Mo(110) with 0.5 ML O in threefold hollows, (2×1), one impact of a neutral 25 eV Kr atom, normal incidence (θ = 0°), target point 0.1 Å from the highest Mo atom, passing 1.77 Å from O 1.1 Å above the top and 1.78 Å from O 1.1 Å above the top, slab held at 0 K, depth below the uppermost host atom (negative values above it); r²SCAN molecular dynamics (remark: one trajectory, not a mean); instantaneous separation r between the projectile and its nearest neighbour at 63.2 fs 2.64 Å; instantaneous separation r between the projectile and its nearest neighbour at 87.2 fs 2.65 Å; instantaneous separation r between the projectile and its nearest neighbour at 111.2 fs 2.85 Å; instantaneous separation r between the projectile and its nearest neighbour at 135.2 fs 2.76 Å; instantaneous separation r between the projectile and its nearest neighbour at 183.2 fs 3.21 Å; instantaneous separation r between the projectile and its nearest neighbour at 207.2 fs 3.61 Å